Calculated properties

clean zincblende ZnS(110), etch step CH2F2(g) → CH2F (on 1 S) + F (on 1 Zn) (CH2F2 breaking its C-F bond), in-plane supercell area: 1.22 nm2 by rev-vdW-DF2//r2SCAN+rVV10 (remark: not checked against measurements) => ΔE_ads before reaction (negative if bound) -0.30 eV, reaction energy ΔE_r from the isolated reactants to the product 0.08 eV
amorphous In-Zn oxide (In:Zn = 1:2), Zn atom (bonded to 4 O; 3.52 Å from the defect) at an O vacancy holding one H (charge -1; as H on metal; the missing O was bonded to 2 In and 2 Zn; nearest metals In at 1.9 Å, Zn at 2.1 Å, Zn at 2.1 Å, In at 2.2 Å and Zn at 3.5 Å) by DFT-r2SCAN (remark: such values missed their lab check; a learned potential made the glass; it may ionize in a larger cell; metals trap two of the electrons, and in HSE06 such forms are almost never as stable as charge +1; the sign means little, as η is near 1) => ⁶⁷Zn quadrupolar coupling constant C_Q 19.6 MHz, asymmetry parameter η of the electric field gradient tensor 0.95
the reaction Mo(C6H6)2* → Mo(C6H6)* + C6H6* on Mo(321) precovered with 10.8 NH per nm², 1.67 nm² cell by harmonic transition-state theory on optB88-vdW//rev-vdW-DF2 (remark: the same calculation in rev-vdW-DF2 missed its lab check on clean surfaces' barriers; a lower path may have been missed; may be too fast, as any rise to the separated fragments isn't counted) => log10 of the reactive uptake coefficient at 300 °C, excluding site blocking by the layer -7.2
gas-phase abstraction Cu(CH3NC(CH3)NCH3) + H → Cu(CH3NC(CH2)NCH3) + H2, Me-amd: N,N'-dimethylacetamidinate by transition-state theory with Eckart tunneling on ωB97M-V//ωB97X-D3(BJ) (remark: not checked against measurements) => log₁₀ of the second-order rate constant (cm³ molecule⁻¹ s⁻¹) in the infinite-pressure limit at 100 °C -15.3, log₁₀ of the second-order rate constant (cm³ molecule⁻¹ s⁻¹) in the infinite-pressure limit at 200 °C -14.4, log₁₀ of the second-order rate constant (cm³ molecule⁻¹ s⁻¹) in the infinite-pressure limit at 300 °C -13.8, log₁₀ of the second-order rate constant (cm³ molecule⁻¹ s⁻¹) in the infinite-pressure limit at 400 °C -13.4
cubic NbC (space group #225), Au dopant on a C site (Au(C)) by RPBE on r2SCAN geometries (remark: not checked against measurements; the ideal crystal is unstable in this method) => heat of solution of gold (references: bulk Au, diamond-phase carbon) 4.25 eV
B2H6 on free-standing single-layer h-BN, non-dissociative adsorption, θ = 0.74 nm⁻² by r2SCAN+rVV10 => E_def,surf 0.00 eV, E(adsorbate in adsorbed geometry) − E(relaxed free adsorbate) 0.00 eV, interaction energy of the deformed adsorbate and surface -0.23 eV, E_ads,nl (nonlocal dispersion part of the adsorption energy) -0.14 eV
NiSi (space group Pnma), Cr on Ni's site by DFT-r2SCAN => Cr Bader charge 0.49 e, atomic magnetic moment of chromium 1.68 μ_B, relaxation volume 3.7 Å^3, closest Cr-Si contact 2.30 Å, closest Cr-Ni contact 2.62 Å
cubic BP, interstitial Au (Au(i)) by DFT-HSE06 (remark: a lower state may be missing; a charge may not be stable; this method missed its lab check on levels) => PL band width W(300 K) for hole capture by the 0 state 0.35 eV
gaseous CF3SF5, name: trifluoromethylsulfur pentafluoride by G0W0@ωB97X-D3(BJ)//ωB97X-D3(BJ) (remark: not checked against measurements) => BE of occupied level 14 (levels counted from the highest, degeneracies grouped) 39.6 eV
vacancy-compensated Pr-doped Hf0.5Zr0.5O2 (monoclinic, P21/c) with 12.5% Pr on cation sites and 3.12% vacancies on O sites, zero external stress, random alloy modelled by one Hf14Zr14Pr4O62 SQS by r2SCAN+rVV10 (remark: not checked against measurements) => mean high-frequency relative permittivity 4.64
added P atom in a-Ru70Ta30, geometry-optimized from the largest cavities, site average by DFT-r2SCAN (remark: not checked against measurements; a learned potential made the glass) => solution energy referenced to bulk P -1.66 eV, E_sol(TS) of the lowest-barrier hop, ref. bulk P -0.54 eV
amorphous SiO2 with a surface OH density of 4.1 nm⁻², N atom (in C6H16N2Zr; bonded to 2 C and Zr; one of 2 alike) of the adsorbed product of the step O-H* + O-Zr(NEtMe)3* → (O)2Zr(NEtMe)2* + HNEtMe (earlier: Zr(NEtMe)4 binds at O-H and loses NEtMe as HNEtMe), θ = 0.69 nm⁻² by HSE06 ΔSCF on r2SCAN+rVV10 geometries (remark: its lab check passed, but had no case like this; one small patch, and a learned potential made the glass; the surface is metastable, as it has a lower form; the product may have lower forms) => N 1s core-level binding energy (CLBE, from the surface's pre-adsorption vacuum level, aligned to one measured peak) 403.32 eV